HSE06 gives Th<sub>2</sub>HfO<sub>6</sub> in Immm a calculated direct band gap of 5.69 eV.

HSE06 gives Li<sub>2</sub>LaAlO<sub>4</sub> in P3<sub>1</sub>21 a calculated direct band gap of 5.58 eV and a signed distance to the hull of all other phases (positive above) of 38 meV atom⁻¹.

HSE06 predicts that MgZnSnIrSbO<sub>8</sub> in P2<sub>1</sub> has a calculated direct band gap of 2.47 eV, a theoretical density of 6.99 g cm⁻³ and a signed distance to the hull of all other phases (positive above) of 55 meV atom⁻¹.

HSE06 gives Dy<sub>3</sub>YSe<sub>6</sub> in R3 (remark: 4f levels left out) a calculated direct band gap of 3.10 eV and a calculated band gap with SOC of 2.70 eV.

HSE06 gives Li<sub>2</sub>ZnF<sub>4</sub> in Fd-3m a calculated direct band gap of 7.57 eV.

HSE06 predicts that Ba7V4O17 in R-3m has a calculated direct band gap of 4.74 eV, a theoretical density of 4.68 g cm⁻³ and a signed distance to the hull of all other phases (positive above) of 65 meV atom⁻¹.

HSE06 predicts that FeTe in Cmc2<sub>1</sub> has a calculated direct band gap of 2.39 eV.

r2SCAN+rVV10 predicts that AgHg<sub>3</sub>InTeS<sub>4</sub> in P1 has a calculated direct band gap of 0.24 eV.

HSE06 gives KNa<sub>5</sub>Si<sub>4</sub>B<sub>12</sub> in P3m1 a calculated direct band gap of 1.59 eV.

HSE06 gives Zn<sub>2</sub>Ta<sub>2</sub>O<sub>7</sub> in C2/m a calculated direct band gap of 5.26 eV and a calculated band gap with SOC of 5.12 eV.

HSE06 gives LiSrLaMg<sub>3</sub>N<sub>4</sub> in C2/m a calculated direct band gap of 2.53 eV and a calculated band gap with SOC of 2.47 eV.

r2SCAN+rVV10 gives GeNb<sub>2</sub>MoS<sub>6</sub> in P6<sub>3</sub>/mcm a calculated direct band gap of 0.94 eV.

r2SCANh gives Li<sub>4</sub>RhTa<sub>7</sub>O<sub>22</sub> in C2 a calculated direct band gap of 1.56 eV, a calculated band gap with SOC of 1.54 eV, a theoretical density of 7.25 g cm⁻³ and a signed distance to the hull of all other phases (positive above) of 71 meV atom⁻¹.

HSE06 gives Sr2BN2Br in R-3m a calculated direct band gap of 4.02 eV.

HSE06 predicts that Mg<sub>2</sub>NbN<sub>3</sub> in C2/c has a calculated direct band gap of 3.09 eV, a calculated band gap with SOC of 2.38 eV, a theoretical density of 4.17 g cm⁻³ and a signed distance to the hull of all other phases (positive above) of -131 meV atom⁻¹.

HSE06 gives CaSi<sub>4</sub>O<sub>9</sub> in C2 a calculated direct band gap of 6.84 eV.